DFT results

According to optPBE-vdW, scandium-site tantalum in ScNi2P2 (P-3m1) (1 in 6) has a density of states within about 0.4 eV of the Fermi level of 0.693 states/eV per atom.
At the HSE06 level, neutral germanium on the niobium site (site 2 of 4) in Ti2Nb8Ge3Si3 (P1) (32-atom cell) shows a density of states within about 0.4 eV of the Fermi level of 0.459 states/eV per atom.
According to GGA-PBEsol, Ba2IrRhSb2F2 (P-4m2) has a density of states within about 0.4 eV of the Fermi level of 0.505 states/eV per atom and an energy of mixing from BaRhSbF and BaIrSbF in the P4/nmm structure of -0.222 meV/atom.
At the GGA-PBEsol level, face-centered cubic Ni shows a density of states within about 0.4 eV of the Fermi level of 1.521 states/eV per atom, a spin polarisation near the Fermi level of -65.21 % and a largest spin moment on one atom of 0.616 μB. As measured, it has an ordered moment of 0.6 μB (fcc, for Ni, 0 K, neutron diffraction).
At the HSE06 level, a neutral carbon interstitial in YNi3AlB (P6/mmm) (36-atom cell) shows a density of states within about 0.4 eV of the Fermi level of 0.412 states/eV per atom.
According to HSE06, scandium-site niobium in rock-salt ScS (Fm-3m) (1 in 16) has a density of states within about 0.4 eV of the Fermi level of 0.446 states/eV per atom.
According to MS-PBEl, Mg3Pd (P6_3cm) has a density of states within about 0.4 eV of the Fermi level of 0.422 states/eV per atom.
According to r²SCAN, a neutral Pt vacancy in YPt2Cu2 (I4/mmm) (25-atom cell) has a density of states within about 0.4 eV of the Fermi level of 0.321 states/eV per atom.
At the r²SCAN level, Sn4BiP2 (C2/m) shows a density of states within about 0.4 eV of the Fermi level of 0.354 states/eV per atom.
At the r²SCAN+rVV10 level, calcium-site lead in CaYS2 (R-3m) (1 in 7) shows a density of states within about 0.4 eV of the Fermi level of 0.359 states/eV per atom.
At the N12 level, chlorine-site bromine (site 4 of 4) in W2NCl8 (P-1) (1 in 24) shows a density of states within about 0.4 eV of the Fermi level of 0.647 states/eV per atom.
According to r²SCAN, ScTiCu4GaAl (P4/mmm) has a density of states within about 0.4 eV of the Fermi level of 0.295 states/eV per atom.
According to GGA-PBEsol, iron-site ruthenium in Fe3Al2Ge (P6_3/mmc) (1 in 18) has a density of states within about 0.4 eV of the Fermi level of 0.619 states/eV per atom, a spin polarisation near the Fermi level of -39.19 %, a net spin moment of the cell of 25.84 μB and a largest spin moment on one atom of 1.657 μB.
At the r²SCAN level, zirconium-site scandium in C49 ZrSi2 (25% Sc) (remark: doubtful: the average over energy may be far from the value at the Fermi level itself, and can even change the other way) shows a density of states within about 0.4 eV of the Fermi level of 0.184 states/eV per atom.
At the r²SCAN level, Ti4NbCN4 (R-3m) shows a density of states within about 0.4 eV of the Fermi level of 0.382 states/eV per atom.
According to r²SCAN+D3(BJ)-ATM+SOC, Hg substituting for Ag in La2Ag2O5 (C2/m) (1 in 8) has a density of states within about 0.4 eV of the Fermi level of 0.174 states/eV per atom.